DFT results

crystal  symmetry  system  method  remark  result
NiFe  -  (101) film, about 8 Å thick, with Ru for the outermost Fe  DFT-PBE  -  mean distance to the closest neighbouring atom 2.508 Å; distance between the outermost atomic planes 6.253 Å; substituent–host nearest-neighbor distance in the film 2.512 Å
La2C2IBr  Cm  sheet, 1 layer  PBE+D3(BJ)  -  mean distance to the closest neighbouring atom 2.322 Å; distance between the outermost atomic planes 7.165 Å; a-axis lattice constant 4.081 Å; unit-cell parameter b 7.470 Å
AgO4I  I-42m, #121  (1 0 0) face, 7.8 Å film  DFT-PBEsol  -  mean distance to the closest neighbouring atom 1.895 Å; extent of the slab's atomic coordinates along the surface normal 7.407 Å; min. internuclear distance 1.806 Å
yttrium(III) phosphide  Fm-3m, #225  (0 0 1) face, 11.2 Å film  DFT-PBEsol  -  mean distance to the closest neighbouring atom 2.764 Å; extent of the slab's atomic coordinates along the surface normal 8.501 Å; min. internuclear distance 2.727 Å
sodium manganese phosphide (NaMnP)  P4/nmm, #129  (1 0 0) face, 11.1 Å film  DFT-PBEsol  -  mean distance to the closest neighbouring atom 2.468 Å; extent of the slab's atomic coordinates along the surface normal 9.609 Å; min. internuclear distance 2.233 Å
In3NPAs  P3m1  (11-20) surface, 8.1 Å film  DFT-PBE  -  mean distance to the closest neighbouring atom 2.362 Å; extent of the slab's atomic coordinates along the surface normal 7.256 Å; min. internuclear distance 2.101 Å
molybdenum rhenium sulfide (MoReS4)  Pm, #6  freestanding sheet, 2 layers  PBE+D3(BJ)  -  mean distance to the closest neighbouring atom 2.388 Å; distance between the outermost atomic planes 9.320 Å; mean spacing of neighbouring layers 6.030 Å
ordered FeS0.5Se0.5  P4mm, #99  freestanding sheet, 3 layers  rev-vdW-DF2  doubtful  mean distance to the closest neighbouring atom 2.194 Å; distance between the outermost atomic planes 13.09 Å; mean spacing of neighbouring layers 5.239 Å
ordered WS0.5SeTe0.5  Cm, #8  freestanding sheet, 1 layer  r2SCAN+D3(BJ)  -  mean distance to the closest neighbouring atom 2.502 Å; distance between the outermost atomic planes 3.515 Å; a-axis lattice constant 3.327 Å; unit-cell parameter b 5.750 Å
La2PtAu  Amm2  (010) surface, 7.9 Å film  DFT-PBEsol  -  mean distance to the closest neighbouring atom 2.897 Å; extent of the slab's atomic coordinates along the surface normal 5.900 Å; min. internuclear distance 2.811 Å
zirconium(IV) oxide  P42/nmc, #137  (1 0 0) face, 3.6 Å film  DFT-PBEsol  -  mean distance to the closest neighbouring atom 1.985 Å; extent of the slab's atomic coordinates along the surface normal 1.889 Å; min. internuclear distance 1.985 Å
HgCd2SeTe2  P3m1, #156  (11-20) face, 9.0 Å film  DFT-PBEsol  -  mean distance to the closest neighbouring atom 2.693 Å; extent of the slab's atomic coordinates along the surface normal 7.556 Å; min. internuclear distance 2.601 Å
palladium  Fd-3m, #227  (0 0 1) face, 4.8 Å film  DFT-r2SCAN  -  mean distance to the closest neighbouring atom 2.589 Å; extent of the slab's atomic coordinates along the surface normal 3.631 Å; min. internuclear distance 2.487 Å
plumbous oxide  Pmn21, #31  freestanding sheet, 1 layer  rev-vdW-DF2  -  mean distance to the closest neighbouring atom 2.242 Å; distance between the outermost atomic planes 2.788 Å; a-axis lattice constant 3.520 Å; unit-cell parameter b 3.554 Å
hafnium tantalum silicide (HfTaSi2)  R-3m, #166  (11-20) face, 3.7 Å film  DFT-PBEsol  -  mean distance to the closest neighbouring atom 2.472 Å; extent of the slab's atomic coordinates along the surface normal 2.418 Å; min. internuclear distance 2.445 Å
Hf-Pd-Al compound HfPdAl  F-43m, #216  (1 1 0) face, 4.3 Å film  DFT-PBEsol  -  mean distance to the closest neighbouring atom 2.543 Å; extent of the slab's atomic coordinates along the surface normal 2.089 Å; min. internuclear distance 2.517 Å
anatase hafnium(IV) oxide  I41/amd, #141  (1 1 0) face, 7.1 Å film  DFT-PBE  -  mean distance to the closest neighbouring atom 2.003 Å; extent of the slab's atomic coordinates along the surface normal 5.912 Å; min. internuclear distance 1.947 Å
gadolinium orthogallate  C2/m, #12  (0 0 1) face, 17.3 Å film  DFT-PBEsol  -  mean distance to the closest neighbouring atom 1.951 Å; extent of the slab's atomic coordinates along the surface normal 16.17 Å; min. internuclear distance 1.776 Å
hafnium cobalt nickel silicide (HfCoNiSi2)  I-4m2, #119  (1 0 0) face, 5.5 Å film  DFT-PBEsol  -  mean distance to the closest neighbouring atom 2.311 Å; extent of the slab's atomic coordinates along the surface normal 4.135 Å; min. internuclear distance 2.166 Å
ordered In0.6Ga0.4P0.4As0.6  R3m, #160  (11-20) face, 6.3 Å film  DFT-PBE  -  mean distance to the closest neighbouring atom 2.494 Å; extent of the slab's atomic coordinates along the surface normal 4.936 Å; min. internuclear distance 2.341 Å
In3PAsSb  Imm2, #44  (1 0 0) face, 4.4 Å film  DFT-r2SCAN  -  mean distance to the closest neighbouring atom 2.578 Å; extent of the slab's atomic coordinates along the surface normal 4.367 Å; min. internuclear distance 2.481 Å
ordered Ta0.5Nb0.5P  Pmm2, #25  (0 1 0) face, 8.3 Å film  DFT-r2SCAN  -  mean distance to the closest neighbouring atom 2.459 Å; extent of the slab's atomic coordinates along the surface normal 6.714 Å; min. internuclear distance 2.366 Å
SrSbBr  Fdd2, #43  (1 0 0) face, 4.9 Å film  DFT-PBEsol  doubtful: the cells may differ in a second way, such as a distortion that only some of them made, so their differences needn't come from the stated change  mean distance to the closest neighbouring atom 2.995 Å; extent of the slab's atomic coordinates along the surface normal 3.603 Å; min. internuclear distance 2.681 Å
Sn2RhVTe6  -  sheet  DFT-PBE  -  mean distance to the closest neighbouring atom 2.743 Å; distance between the outermost atomic planes 3.450 Å; a-axis lattice constant 7.051 Å; avg. distance from Sn to its 4 NNs 2.820 Å